Calculated properties

Compound & Functional & Remark & Result \\
\hline
Si$_{0.75}$Al$_{0.13}$Y$_{0.12}$O$_{0.997}$N$_{0.585}$ glass & r²SCAN with HSE06's shift & a learned potential made the glass & theoretical Tauc gap 5.037 eV; real part of the refractive index at 633 nm 1.786 \\
Ge$_{36}$Si$_{5}$Se$_{59}$ glass & r²SCAN with HSE06's shift & a learned potential made the glass; this method failed a lab check: Tauc gap, between like materials & theoretical Tauc gap 1.298 eV \\
amorphous As15Ge8S68Te9 & r²SCAN with HSE06's shift & a learned potential made the glass; this method failed a lab check: Tauc gap, between like materials & theoretical Tauc gap 1.826 eV \\
86.9Ta$_{2}$O$_{5}$·13.1PbO glass & r²SCAN with HSE06's shift & a learned potential made the glass & theoretical Tauc gap 4.616 eV; real part of the refractive index at 633 nm 2.105 \\